First-principles data

With r2SCAN ΔSCF on r2SCAN+rVV10 geometries, we obtain for a surface Si atom (bonded to 3 Si, and to N of the adsorbate; 0.4 Å below the adsorbate-free surface's top heavy atom; one of 2 alike) beside intact adsorbed SiH(NMe2)3 on clean Si(100)-p(2×2) surface with asymmetric dimers (surface concentration Γ = 0.85 nm⁻²) (remark: its lab check passed, but had no case like this; at best metastable, as a reacted form is lower) a Si 2p3/2 binding energy (referenced to the vacuum level of the adsorbate-free surface, calibrated to one measured line) of 105.11 eV, a XPS chemical shift of Si 2p3/2 from the substrate component of 0.87 eV, an initial-state contribution to the substrate-referenced silicon 2p3/2 binding-energy shift of 0.79 eV and a Si 2p3/2 XPS shift due to final-state effects, measured from the substrate's own peak of 0.08 eV.
With PBEsol ΔSCF on r2SCAN+rVV10 geometries, we obtain for a surface Si atom (bonded to 4 Ni and Si, and to Ti of the adsorbate; 0.2 Å above the adsorbate-free surface's top heavy atom) beside intact adsorbed TiCl4 on pristine NiSi(010) in the Pnma setting with b as the smallest lattice parameter (surface concentration Γ = 0.89 nm⁻²) (remark: its lab check passed, but had no case like this; the thin slab distorts; the surface is metastable, as it has a lower form; may be in another magnetic state; at best metastable, as a reacted form is lower) a binding energy of the Si 2p3/2 photoemission line (zero at the Fermi level, calibrated using one measured line) of 98.99 eV and a XPS chemical shift of Si 2p3/2 from the substrate component of -0.77 eV.
With HSE06 ΔSCF on r2SCAN+rVV10 geometries, we obtain for a surface Si atom (bonded to 3 O, and to O of the adsorbate; 1.6 Å below the adsorbate-free surface's top heavy atom) beside reacted Hf(OEt)4 (split into C6H15HfO3 (on O) and C2H5O (on Si)) on am-SiO2 with a surface OH concentration of 4.1 per nm² (surface concentration Γ = 0.34 nm⁻²) (remark: its lab check passed, but had no case like this; one small patch, and a learned potential made the glass; the surface is metastable, as it has a lower form; other products may be lower) a Si 2p3/2 binding energy (referenced to the vacuum level of the adsorbate-free surface, calibrated to one measured line) of 108.89 eV and a XPS chemical shift of Si 2p3/2 from the substrate component of -0.02 eV.
With HSE06 ΔSCF on r2SCAN+rVV10 geometries, we obtain for a Si atom (bonded to 2 H and I, and to N of the surface) of intact adsorbed SiH2I2 on NH2/NH-terminated a-Si3N4 (4.3 NH2 nm⁻², 4.3 NH nm⁻²) (surface concentration Γ = 0.86 nm⁻²) (remark: its lab check passed, but had no case like this; one small patch, and a learned potential made the glass; the surface is metastable, as it has a lower form; partly dissociated, with a bond stretched by over 18%) a Si 2p3/2 binding energy (referenced to the vacuum level of the adsorbate-free surface, calibrated to one measured line) of 105.27 eV and a XPS chemical shift of Si 2p3/2 from the substrate component of 0.00 eV.
Calculations on a Si atom (bonded to 3 H and Cl, and to O of the surface) of intact adsorbed SiH3Cl on am-Al2O3 with a surface OH concentration of 7.2 per nm² (surface concentration Γ = 0.90 nm⁻²) with r2SCAN ΔSCF on r2SCAN+rVV10 geometries (remark: its lab check passed, but had no case like this; one small patch, and a learned potential made the glass; the surface is metastable, as it has a lower form; a bond of the surface opens) yield a Si 2p3/2 binding energy (referenced to the vacuum level of the adsorbate-free surface, calibrated to one measured line) of 106.52 eV.
With PBEsol ΔSCF on r2SCAN+rVV10 geometries, we obtain for a Si atom (in C8H21N2Si; bonded to H and 2 N, and to Co of the surface) of reacted SiH2(NEt2)2 (split into C8H21N2Si (on Co and Si) and H (on Co)) on uncovered (111) face of CoSi2 with a terminal silicon–cobalt–silicon trilayer (surface concentration Γ = 0.91 nm⁻²) (remark: its lab check passed, but had no case like this; other products may be lower) a binding energy of the Si 2p3/2 photoemission line (zero at the Fermi level, calibrated using one measured line) of 100.91 eV and a XPS chemical shift of Si 2p3/2 from the substrate component of 1.34 eV.
Calculations on a Si atom (bonded to 3 C and Cl) of intact adsorbed SiMe3Cl on pristine Ir(111) (surface concentration Γ = 0.98 nm⁻²) with PBEsol ΔSCF on r2SCAN+rVV10 geometries (remark: its lab check passed, but had no case like this; at best metastable, as a reacted form is lower) yield a binding energy of the Si 2p3/2 photoemission line (zero at the Fermi level, calibrated using one measured line) of 100.84 eV.
Calculations on a surface Si atom (bonded to 2 Si and 4 Ti, and to Si of the adsorbate; level with the adsorbate-free surface's top heavy atom) beside intact adsorbed Si2H6 on bare (001) surface of C54-TiSi2 (surface concentration Γ = 0.64 nm⁻²) with r2SCAN ΔSCF on r2SCAN+rVV10 geometries (remark: its lab check passed, but had no case like this; the thin slab distorts; the surface is metastable, as it has a lower form; partly dissociated, with a bond stretched by over 18%; at best metastable, as a reacted form is lower) yield a binding energy of the Si 2p3/2 photoemission line (zero at the Fermi level, calibrated using one measured line) of 99.05 eV, a XPS chemical shift of Si 2p3/2 from the substrate component of 0.07 eV, an initial-state contribution to the substrate-referenced silicon 2p3/2 binding-energy shift of 0.13 eV and a Si 2p3/2 XPS shift due to final-state effects, measured from the substrate's own peak of -0.06 eV.